Calculated properties

rev-vdW-DF2 gives trigonal ScGe2SbSe5 (P3m1, no. 156) (-2.25% biaxial strain in the (0001) plane, other dimensions held) an average nearest-neighbor distance ⟨d_NN⟩ of 2.712 angstrom, a shortest bond length from Sb to its first coordination sphere of 2.746 angstrom and a longest center-to-vertex distance in the Sb coordination polyhedron of 3.043 angstrom. GGA-PBE predicts that orthorhombic RuCS (Pmn21, no. 31) (-3.6% biaxial strain in the (100) plane, other dimensions held) has an average nearest-neighbor distance ⟨d_NN⟩ of 1.817 angstrom, a shortest bond length from S to its first coordination sphere of 1.718 angstrom and a longest center-to-vertex distance in the S coordination polyhedron of 1.718 angstrom. rev-vdW-DF2 gives trigonal ScGe2SbS5 (P3m1, no. 156) (+2% biaxial strain in the (0001) plane, other dimensions held) an average nearest-neighbor distance ⟨d_NN⟩ of 2.655 angstrom, a shortest bond length from S to its first coordination sphere of 2.527 angstrom and a longest center-to-vertex distance in the S coordination polyhedron of 2.944 angstrom. GGA-PBEsol gives a 2D sheet of CdMg3O4 an average nearest-neighbor distance ⟨d_NN⟩ of 1.992 angstrom, a thickness between the outermost atoms of 1.101 angstrom, an a-axis length of 4.061 angstrom, a b of 7.777 angstrom and a mean bond length between the Mg site and its 4 nearest neighbours of 2.023 angstrom.